Within MACE-MPA-0 (machine-learned potential), a Cl dopant on a C site (Cl_C) (site 2 of 3) in C₅NbTa₄ in R3̄m, no. 166 (site fraction 1/20) is found to have a substitution energy E_sub of 2.89 eV.
A Ga dopant on a Si site (Ga_Si) (site 2 of 2) in HfO₈Si₂Zr in I4̄m2, no. 119 (site fraction 1/6) was studied in r2SCAN meta-GGA (remark: doubtful: it includes the strain energy of another functional's geometry), where its substitution energy E_sub equals 6.42 eV.
A Hf dopant on a La site (Hf_La) in Al₂LaO₆Y in R32, no. 155 (site fraction 1/4) was studied in SevenNet-l3i5 (machine-learned potential), where its substitution energy E_sub equals 2.57 eV.
Within DFT (PBE), an In dopant on a Sn site (In_Sn) in Si₅Sn in I4̄m2, no. 119 (site fraction 1/5) (remark: doubtful: it includes the strain energy of another functional's geometry) is found to have a substitution energy E_sub of 0.68 eV.